{"compound": "amorphous SiO2 surface bearing 4.1 OH groups per nm²", "system": "reaction O-H* + Ta(NtBu)(NMe2)3 → O-Ta(NtBu)(NMe2)2* + HNMe2 (Ta(NtBu)(NMe2)3 = (tert-butylimido)tris(dimethylamido)tantalum), 1.45 nm² cell", "method": "rev-vdW-DF2//r²SCAN+rVV10", "remark": "r2SCAN+rVV10 missed its lab check on barriers; a lower path may exist; one patch of a glass that a learned potential made; the saddle may be that of another motion; the slab has a lower form", "surface reaction barrier starting from the adsorbed state [eV]": 0.11, "ΔE‡ relative to the separated reactants [eV]": -1.20}
{"compound": "H-covered Si(100)-(2×1) at 1 ML (one H per dimer atom)", "system": "reaction Si-H* + MoO2Cl2 → Si-Cl* + MoHO2Cl (ligand's swap with surface hydrogen), 1.18 nm² cell", "method": "HSE06-D3(BJ)//r²SCAN+rVV10", "remark": "not checked against measurements", "barrier height referenced to the adsorbed state [eV]": 0.95, "ΔETS with reactants at infinite separation as reference [eV]": 0.31, "reverse barrier from the adsorbed products [eV]": 0.56, "overall kinetic barrier for reaction and desorption (largest cumulative climb between any state and a later one) [eV]": 1.05}
{"compound": "Si0.5Ge0.5(100), with OH on each dimer's Si and H on its Ge, on alternate sides of the row", "system": "reaction Ge-H* + BuSH → Ge-SBu* + H2 (BuSH = butanethiol), 1.22 nm² cell", "method": "ωB97M-V//r²SCAN+rVV10", "remark": "r2SCAN+rVV10 missed its lab check on barriers; one random arrangement of the alloy", "surface reaction barrier starting from the adsorbed state [eV]": 1.87, "ΔE‡ relative to the separated reactants [eV]": 1.21}
{"compound": "amorphous Si3N4 with 4.3 NH2 and 4.3 NH per nm², carrying the product of N-H* + Ru(EtCp)(dmpd) → N-Ru(EtCp)* + Hdmpd", "system": "reaction Ru(EtCp)* + H2 → RuH(EtCp)* + H* (with that H on an atom that held the fragment), 1.16 nm² cell", "method": "r²SCAN+rVV10", "remark": "not checked against measurements; a higher saddle may lie on the way; an unconfirmed saddle; includes a rearrangement of the surface; its edge-sharing tetrahedra may be unusually reactive; one patch of a glass that a learned potential made; the precursor's own reaction is doubtful; the reference surface relaxed to a lower form; the slab has a lower form", "surface reaction barrier starting from the adsorbed state [eV]": 0.91}